First-principles data

We ran r2SCAN+rVV10 on the etch step (*Si)(*SiH)2Si• + CF3I(g) → (*Si)(*SiH)2SiI + CF3(g) (the dangling bond taking I from CF3I) on hydrogen-terminated silicon (110) with one Si-H bond per top-layer atom (cell area 1.25 nm²) (remark: the saddle may be that of another motion; so low a frequency is only rough) and found that its lower bound on the transition state's imaginary frequency is 18 cm-1.